- anatase titanium dioxide, substitutional Al on the Ti site, net magnetization 1 μB (q = 0), 0 μB (q = -1): HISS (remark: the same atoms are lower as another defect; such values missed their lab check) relaxation energy (charge 0, from the geometry of charge -1) 1.54 eV, Huang Rhys factor (charge 0, from the geometry of charge -1) 31, effective phonon energy (charge 0, along the 0/-1 configuration coordinate) 45 meV, relaxation energy (charge -1, from the geometry of charge 0) 1.77 eV, Huang Rhys factor (charge -1, from the geometry of charge 0) 31, effective phonon energy (charge -1, along the 0/-1 configuration coordinate) 54 meV
- hexagonal germanium dioxide, H interstitial, net magnetization 0 μB (q = +1), 1 μB (q = 0): HSE06 hybrid DFT (remark: one charge is never the lowest (negative U); such values missed their lab check) relaxation energy (charge +1, from the geometry of charge 0) 2.37 eV, Huang Rhys factor (charge +1, from the geometry of charge 0) 90, effective phonon energy (charge +1, along the +1/0 configuration coordinate) 24 meV, effective phonon energy (charge 0, along the +1/0 configuration coordinate) 22 meV, emission width at 0 K (hole capture at charge 0) 0.58 eV
- m-hafnium oxide, defect pair of substitutional Si on the Hf site and a vacant O site, oxygen site having 3 hafnium neighbours, mean distance 2.08 Å, excess of spin-up over spin-down worth 1 μB at charge +1 and 0 μB at charge 0, charge 0 relaxed to a metastable form: HISS (remark: one charge is never the lowest (negative U); such values missed their lab check) relaxation energy (charge +1, from the geometry of charge 0) 1.32 eV, Huang Rhys factor (charge +1, from the geometry of charge 0) 44, effective phonon energy (charge +1, along the +1/0 configuration coordinate) 25 meV, relaxation energy (charge 0, from the geometry of charge +1) 1.16 eV, Huang Rhys factor (charge 0, from the geometry of charge +1) 40, effective phonon energy (charge 0, along the +1/0 configuration coordinate) 24 meV
- α-alumina [R-3c], defect pair of substitutional Si on the Al site and the H interstitial, net spin moment: 1 μB for charge +1, 0 μB for charge 0, metastable defect configuration for charge +1: DD-r²SCAN (remark: one charge is never the lowest (negative U); such values missed their lab check) relaxation energy (charge +1, from the geometry of charge 0) 2.40 eV, Huang Rhys factor (charge +1, from the geometry of charge 0) 25, effective phonon energy (charge +1, along the +1/0 configuration coordinate) 94 meV, relaxation energy (charge 0, from the geometry of charge +1) 3.07 eV, Huang Rhys factor (charge 0, from the geometry of charge +1) 35, effective phonon energy (charge 0, along the +1/0 configuration coordinate) 85 meV
- 4H-silicon carbide, defect pair of a vacant Si site and the F interstitial, h configuration on the Si sublattice, M(q = +1) = 0 μ_B, M(q = 0) = 1 μ_B: r2SCAN meta-GGA (remark: the same atoms are lower as another defect; the spin is unsure; such values missed their lab check) relaxation energy (charge +1, from the geometry of charge 0) 0.19 eV, Huang Rhys factor (charge +1, from the geometry of charge 0) 3.1, effective phonon energy (charge +1, along the +1/0 configuration coordinate) 43 meV, relaxation energy (charge 0, from the geometry of charge +1) 0.21 eV, Huang Rhys factor (charge 0, from the geometry of charge +1) 3.4, effective phonon energy (charge 0, along the +1/0 configuration coordinate) 46 meV
- cubic indium oxide, substitutional Br on the O site, net magnetization 1 μB (q = +2), 0 μB (q = +1): HSE06 hybrid DFT (remark: from an extrapolated curve; such values missed their lab check) relaxation energy (charge +2, from the geometry of charge +1) 0.93 eV, Huang Rhys factor (charge +2, from the geometry of charge +1) 42
- MgO [Fm-3m], Mn on Mg's site, net spin 4 μB at charge +1 and 5 μB at charge 0: r2SCAN meta-GGA (remark: such values missed their lab check) relaxation energy (charge +1, from the geometry of charge 0) 1.45 eV, Huang Rhys factor (charge +1, from the geometry of charge 0) 21, effective phonon energy (charge +1, along the +1/0 configuration coordinate) 63 meV, relaxation energy (charge 0, from the geometry of charge +1) 1.66 eV, Huang Rhys factor (charge 0, from the geometry of charge +1) 24, effective phonon energy (charge 0, along the +1/0 configuration coordinate) 64 meV
- c-silicon, defect pair of substitutional Au and the Mn interstitial, net magnetization 3 μB (q = +1), 4 μB (q = 0): HSE06 hybrid DFT (remark: may be a broken-symmetry spin state; such values missed their lab check) relaxation energy (charge +1, from the geometry of charge 0) 0.10 eV, Huang Rhys factor (charge +1, from the geometry of charge 0) 5.1, effective phonon energy (charge +1, along the +1/0 configuration coordinate) 19 meV, relaxation energy (charge 0, from the geometry of charge +1) 0.09 eV, Huang Rhys factor (charge 0, from the geometry of charge +1) 4.9, effective phonon energy (charge 0, along the +1/0 configuration coordinate) 19 meV
- alpha-quartz silica, defect pair of substitutional P on the Si site and a vacant Si site, net spin moment: 1 μB for charge 0, 0 μB for charge -1, metastable defect configuration for charge -1: r2SCAN meta-GGA (remark: such values missed their lab check) relaxation energy (charge 0, from the geometry of charge -1) 1.19 eV, relaxation energy (charge -1, from the geometry of charge 0) 3.52 eV
- IGZO (InGaZnO₄) [P2/m], defect pair of substitutional Sn on the Ga site and a vacant Ga site, ordered cations, spin moment of 1 μB in the +1 charge state and 2 μB in the 0 charge state, with the +1 state in a metastable geometry: DD-r²SCAN (remark: may be a broken-symmetry spin state; one charge is never the lowest (negative U); the spin is unsure; such values missed their lab check) relaxation energy (charge +1, from the geometry of charge 0) 1.11 eV, Huang Rhys factor (charge +1, from the geometry of charge 0) 34, effective phonon energy (charge +1, along the +1/0 configuration coordinate) 28 meV, relaxation energy (charge 0, from the geometry of charge +1) 1.18 eV, Huang Rhys factor (charge 0, from the geometry of charge +1) 33, effective phonon energy (charge 0, along the +1/0 configuration coordinate) 31 meV
- cubic diamond (carbon), defect pair of substitutional Sn and a C vacancy, net magnetization 1 μB (q = +1), 2 μB (q = 0): HSE06 hybrid DFT (remark: such values missed their lab check) relaxation energy (charge +1, from the geometry of charge 0) 0.05 eV, Huang Rhys factor (charge +1, from the geometry of charge 0) 0.41, effective phonon energy (charge +1, along the +1/0 configuration coordinate) 115 meV, relaxation energy (charge 0, from the geometry of charge +1) 0.05 eV, Huang Rhys factor (charge 0, from the geometry of charge +1) 0.41, effective phonon energy (charge 0, along the +1/0 configuration coordinate) 117 meV
- HfZrO4 [Pc], Rh on Hf's site, net spin 2 μB at charge +1 and 1 μB at charge 0: DD-r²SCAN (remark: such values missed their lab check) relaxation energy (charge +1, from the geometry of charge 0) 0.95 eV, Huang Rhys factor (charge +1, from the geometry of charge 0) 26, effective phonon energy (charge +1, along the +1/0 configuration coordinate) 29 meV, relaxation energy (charge 0, from the geometry of charge +1) 1.02 eV, Huang Rhys factor (charge 0, from the geometry of charge +1) 29, effective phonon energy (charge 0, along the +1/0 configuration coordinate) 29 meV